Calculated properties

Calculations on InAs [F-43m] ([110] tensile deformation with full transverse and shear relaxation) with r2SCAN yield a minimum eigenvalue of the acoustic tensor at 20% tensile strain of 4.2 GPa.
With PBEsol, we obtain for wurtzite AlN with Zn on 12.5% of the cation sites and compensating vacancies on 4.17% of the N sites (stress-free, one quasi-random Al42Zn6N46 cell) a √(C33^D/ρ) of 9.75 km s⁻¹.
With r2SCAN, we obtain for an O atom (bonded to 2 In and 1 Ga; 2.31 Å from the defect) at an O vacancy holding one H (charge -1; as H on metal; the missing O was bonded to 3 In and 1 Ga; nearest metals Ga at 1.6 Å, In at 1.7 Å, In at 2.3 Å, In at 2.5 Å and Ga at 3.7 Å) in amorphous oxide with a metal composition of In:Ga:Zn = 3:2:1 (remark: such values missed their lab check; a learned potential made the glass; it may ionize in a larger cell; metals trap two of the electrons, and in HSE06 such forms are almost never as stable as charge +1) a C_Q(¹⁷O) of 5.20 MHz and an asymmetry parameter η of the electric field gradient tensor of 0.49.
With r2SCAN+rVV10, we obtain for pyrrole adsorbed on bare anatase TiO2(101) (adsorbed as the whole molecule, 0.86 per square nanometre) a q_ads (Bader, net) of 0.10 e and an adsorbate-induced shift of the vacuum level of -0.35 eV.
Calculations on MeNCH2 adsorbed on α-cristobalite SiO2(101) with 4.9 single silanols per nm² (adsorbed as the whole molecule, 0.61 per square nanometre) with RPBE-D3//r2SCAN+rVV10 (remark: the same calculation in r2SCAN+rVV10 missed its lab check) yield an Ead (negative values indicate attraction to the surface) of -0.71 eV.
Calculations on the etch step HF(g) → F (on 1 Al) + H (on 1 O) (HF splitting its H-F bond, starting over Al and O) on bare (0001) face of alpha-phase Al2O3 (A = 1.37 nm² per surface cell) with r2SCAN+rVV10 (remark: not checked against measurements; no saddle was found) yield a forward activation energy, relative to the initial state (IS) of 0.00 eV.
Calculations on Ag migration by the vacancy mechanism in Mo [Im-3m] (on Mo's site, paired with a vacancy of Mo) with r2SCAN (remark: this method missed its lab check on differences between solutes) yield an Ea for diffusion, equilibrium cv of 3.95 eV and an extrinsic diffusion activation energy (fixed vacancy concentration) of 0.84 eV.
Calculations on a Ga atom (bonded to 4 O; 3.05 Å from the defect) at an O vacancy holding two H (charge 0; as two H on metals; the missing O was bonded to 2 Ga and 2 Zn; nearest metals Ga at 1.9 Å, Zn at 2.3 Å, Zn at 2.7 Å, Zn at 3.0 Å and Ga at 3.0 Å) in amorphous gallium zinc oxide with an atomic Ga:Zn ratio of 1:1 with r2SCAN (remark: not checked against measurements; a learned potential made the glass; with the core hole its sign may differ) yield an initial-state chemical shift of the Ga 1s binding energy from its mean in the defect-free film of 0.32 eV and an initial-state contribution to the Ga 1s binding energy shift, referenced to the same atom with no defect present of 0.30 eV.
Calculations on the gas-phase ion-pair formation e⁻ + AuMe3 → AuMe2⁻ + CH3⁺ + e⁻ with CCSD(T)//ωB97X-D3(BJ) (remark: not checked against measurements) yield a reaction threshold energy from thermochemistry at 0 K of 8.80 eV.
With HSE06, we obtain for NaPt3O4 [Pm-3n] (r2SCAN structure) a Fermi velocity averaged over the Fermi surface of 9.96 ×10⁵ m/s.
With ωB97X-D3(BJ), we obtain for gaseous CdO⁺ (doublet, cation of: cadmium monoxide) a Cd–O distance of 1.987 Å.
Calculations on a free pair of neutral cobalt and gold atoms (ΔE = E_pair − ΣE_atom, lowest electronic state identified) with scalar-relativistic r2SCAN (remark: not checked against measurements) yield a pair interaction energy at an interatomic distance of 0.8 Å of 435.4 eV and a pair interaction energy at an interatomic distance of 0.9 Å of 260.3 eV.